Computed values

HSE06 ΔSCF on r2SCAN+rVV10 geometries predicts that an F atom (in C5H3F6O2; bonded to C; one of 6 alike) of reacted hexafluoroacetylacetone (enol) (turned into C5H3F6O2 (with H from the slab, on Si)) on Si(110), with one H on each top Si atom (coverage 0.80 per nm²) (remark: its lab check passed, but had no case like this; other products may be lower) has a core-level F 1s binding energy (from the vacuum level of the adsorbate-free surface, calibrated to one measured line) of 693.02 eV.